DFT results

Within MACE-MPA-0 (machine-learned potential), Sn7Se2Te5 (C2/m) is found to have a volume of 31 Å³ per atom.

Within MVS, SrTiO3 (P21/m) is found to have a calculated smallest direct gap of 4.697 eV. As measured, SrTiO3 (Pm-3m) has a smallest direct gap of 3.74 eV (photoelectrolysis quantum efficiency).

Within DFT (PBEsol), Ti2Pt2SnSi (P-4m2) is found to have a bulk modulus B_0 of 165 GPa.

Ba2N2Br (C2/c) (uniaxial strain ε = -1.6% along [100]) was studied in hybrid DFT (HSE06), where its calculated energy band gap equals 0.0 eV.